First-principles data

## oxygen vacancy in amorphous Ga–Zn–O (Ga:Zn = 1:2), average over sites
DD-PBE0 results
remark: a learned potential made the glass; not checked against measurements
(2+/0) charge transition level below the CBM: 0.76 eV
E_C − ε(+2/0) after any downhill hop in each charge state: 0.64 eV
ε(+2/0) referenced downward from E_CBM, both charge states constrained to one site: 0.93 eV

## one N atom replacing one O atom in a-InGaZnO₄ cooled at a rate of 270 K ps⁻¹, O site originally coordinated by three Zn at 1.89, 1.95 and 2.10 Å and one In at 2.17 Å
DD-PBE0 results
remark: a learned potential made the glass; not checked against measurements, and a related check on crystals missed; one site in one model
(+/-) charge transition level below the CBM: 1.41 eV
(+/-) charge transition level above the VBM: 1.98 eV

## H_i in a-In-Ga-Zn-O (In:Ga:Zn = 5:1:3), mean over samples
HSE06 (relaxed in HSE06) results
remark: a learned potential made the glass; not checked against measurements; the RPA puts such levels lower in energy
depth of the (+1/-1) level below the conduction band edge with each charge state at its most stable site and only the hydride counted at -1: -1.14 eV

## interstitial O₂ molecule in 1:4:1 amorphous In-Ga-Zn oxide (ratio In:Ga:Zn), adjacent to a void, where the charge 0 state is a triplet O₂ molecule with one O bound to In (2.62 Å) and one bound to no metal
HISS results
remark: a learned potential made the glass; not checked against measurements, and a related check on crystals missed; one site in one model; includes a lasting rearrangement of the glass
(0/2-) charge transition level below the CBM: 1.56 eV
(0/-) charge transition level below the CBM: 1.93 eV

## O adsorbed on free-standing single-layer h-BN
HSE06 results
remark: the conduction band edge is a weakly bound state; such values missed their lab check
(+/0) charge transition level below the CBM: 7.09 eV
(0/-) charge transition level below the CBM: 2.45 eV
(-/2-) charge transition level below the CBM: -0.67 eV

## F occupying the oxygen site in a-In₂O₃, average over sites
HSE06 (relaxed in HSE06) results
remark: a learned potential made the glass; not checked against measurements; some sites trap no further electrons; some of its traps are shallow in r2SCAN, and may ionise in a larger cell
(+/-) charge transition level below the CBM: -1.15 eV

## one N atom replacing one O atom in amorphous In-Ga-Zn oxide (In:Ga:Zn atomic ratio 2:2:1), O site with Ga–O = 1.83 Å, Zn–O = 1.99 Å and In–O = 2.18 Å before defect formation
HSE06 results
remark: a learned potential made the glass; not checked against measurements, and a related check on crystals missed; the RPA puts such levels lower in energy; one site in one model
(+/-) charge transition level below the CBM: 0.79 eV

## interstitial O in amorphous In-Ga-Zn oxide (In:Ga:Zn = 2:3:1), at a site where it rests at charge 0 as a peroxide ion, with O bonded to Ga at 1.97 Å, In at 2.33 Å, In at 2.58 Å, and O bonded to In at 2.29 Å, In at 2.43 Å
DD-PBE0 results
remark: a learned potential made the glass; not checked against measurements, and a related check on crystals missed; a single hole may be bound too weakly; one site in one model
(0/-) charge transition level below the CBM: 1.48 eV
(-/2-) charge transition level below the CBM: 1.92 eV
(0/-) charge transition level above the VBM: 2.36 eV
(-/2-) charge transition level above the VBM: 1.92 eV

## an interstitial O2 molecule in amorphous In-Ga-Zn oxide (In:Ga:Zn = 3:1:2), at a site beside a void where it rests at charge 0 as a triplet O2 molecule, with O bonded to Zn at 2.45 Å, and O bonded to no metal
HISS results
remark: a learned potential made the glass; not checked against measurements, and a related check on crystals missed; one site in one model
(0/2-) charge transition level below the CBM: 0.79 eV

## an O vacancy holding two H in amorphous In-Zn oxide (In:Zn = 2:1), mean over sites
r2SCAN results
remark: a learned potential made the glass; not checked against measurements; the RPA puts such levels lower in energy
(2+/0) charge transition level below the CBM: -1.18 eV
E_C − ε(+2/0) after any downhill hop in each charge state: -1.13 eV

## O-site vacancy in amorphous quaternary In–Ga–Zn–O, In:Ga:Zn = 1:3:6, 154-atom model no. 5
DD-PBE0 results
remark: a learned potential made the glass; not checked against measurements
E_c − E(+2/0), lowest-energy site for each charge state: 0.49 eV

## an O vacancy holding two H in amorphous In-Ga-Zn oxide (In:Ga:Zn = 4:1:1), mean over sites
HSE06 results
remark: a learned potential made the glass; not checked against measurements; the RPA puts such levels lower in energy
(2+/0) charge transition level below the CBM: -0.92 eV
E_C − ε(+2/0) after any downhill hop in each charge state: -0.88 eV